First-principles data

compound	space group	system	theory	remark	result
Al3Ti	I4/mmm	interstitial C next to a vacancy of Ti, D022 structure	DFT-PBEsol	not checked against measurements; probably only metastable against splitting into two defects	E_f − E_f,min for C sites, Al-rich limit bounded by zero native defect formation energy 1.03 eV; E_f − E_f,min for C sites, Ti-rich limit bounded by zero native defect formation energy 2.90 eV; ΔEf relative to the most stable C site (midpoint chemical potentials) 1.97 eV
Al8Mo3	C2/m	interstitial C next to a vacancy of Mo, vacancy on the 4i Mo site, in a hole beside the vacant site, cell with β = 101°	RPBE	not checked against measurements	E_f − E_f,min for C sites, Al-rich limit bounded by zero native defect formation energy 0.24 eV; E_f − E_f,min for C sites, Mo-rich limit bounded by zero native defect formation energy 2.61 eV; ΔEf relative to the most stable C site (midpoint chemical potentials) 1.43 eV
cubic Cu	#225	lattice vacancy next to a carbon interstitial defect (V_Cu–C_i)	DFT-PBEsol	not checked against measurements	formation energy relative to the most stable C site 1.11 eV
orthorhombic titanium silicide TiSi2	#63	carbon interstitial defect (C_i)	DFT-r2SCAN	not checked against measurements	E_f − E_f,min for C sites, Si-rich limit bounded by zero native defect formation energy 0.59 eV
AuAl	P21/m	rearranged defect that replaces one Au with C, cell with β = 92°	DFT-PBEsol	not checked against measurements; a lower pair with a displaced host atom isn't counted	E_f − E_f,min for C sites, Au-rich limit bounded by zero native defect formation energy 0.30 eV; E_f − E_f,min for C sites, Al-rich limit bounded by zero native defect formation energy 0.20 eV; ΔEf relative to the most stable C site (midpoint chemical potentials) 0.20 eV